{"formula": "Pt2Si", "sg": "I4/mmm", "case": "free-standing 1.22 nm thick (112) film, 6 atomic layers, 300 K, current along [11-1]", "xc": "PBEsol + non-self-consistent spin-orbit coupling on rescaled r2SCAN geometries", "remark": "not checked against measurements", "width-normalized ballistic conductance at ΔE_F = -0.2 eV [G₀/nm]": 7.80, "width-normalized ballistic conductance at ΔE_F = -0.1 eV [G₀/nm]": 7.77, "width-normalized ballistic conductance at ΔE_F = +0.1 eV [G₀/nm]": 7.36, "width-normalized ballistic conductance at ΔE_F = +0.2 eV [G₀/nm]": 8.85}
{"formula": "Al₂Sc", "sg": "Fd3̄m", "case": "free-standing 0.62 nm thick (110) film, 5 atomic layers thick, Al-terminated top and bottom, current in the [001] direction at 300 K", "xc": "r2SCAN", "remark": "not checked against measurements; magnetic here, unlike the bulk, perhaps spuriously; functionals differ widely on its moments", "ballistic conductance divided by width (G_b/W) [G₀/nm]": 5.09, "ballistic conductance normalised to cross-sectional area [×10¹⁵ S/m²]": 0.632, "ballistic conductance per area normalized to the bulk value": 1.18, "conductivity normalised by its bulk value at the same constant τ": 1.04, "majority-spin fraction of the ballistic conductance [%]": 41}
{"formula": "RhSi", "sg": "Pnma", "case": "free-standing 1.91 nm thick (001) film, 24 atomic layers thick, terminated on each side by Si 0.93 Å above the next Rh plane before relaxation, current in the [010] direction at 300 K", "xc": "PBEsol on rescaled r2SCAN geometries", "remark": "not checked against measurements", "ballistic conductance divided by width (G_b/W) [G₀/nm]": 9.89, "ballistic conductance normalised to cross-sectional area [×10¹⁵ S/m²]": 0.402, "ballistic conductance per area normalized to the bulk value": 1.05, "conductivity normalised by its bulk value at the same constant τ": 0.959}
{"formula": "PtAl₂", "sg": "Fm3̄m", "case": "free-standing 1.46 nm thick (110) film, 7-layer slab at 300 K, current in the [001] direction", "xc": "PBEsol + non-self-consistent spin-orbit coupling on rescaled r2SCAN geometries", "remark": "not checked against measurements", "ballistic conductance divided by width (G_b/W) [G₀/nm]": 9.98, "ballistic conductance normalised to cross-sectional area [×10¹⁵ S/m²]": 0.530, "ballistic conductance per area normalized to the bulk value": 0.610, "conductivity normalised by its bulk value at the same constant τ": 0.372}